Within harmonic transition-state theory on RPBE//rev-vdW-DF2, the reaction N2H4* → 2 NH2* on Rh(211) precovered with 1.7 hfac per nm² (1.78 nm² cell, hfac: hexafluoroacetylacetonate) (remark: the layer rearranges into a higher form than its reference, and a lower one may exist; the layer has a lower arrangement that the search missed; the search may have missed a lower arrangement of the layer) is found to have a log10 k_fwd (s⁻¹) at 200 °C of 13.0, a log10 k_fwd (s⁻¹) at 300 °C of 13.1 and a log10 k_fwd (s⁻¹) at 400 °C of 13.1.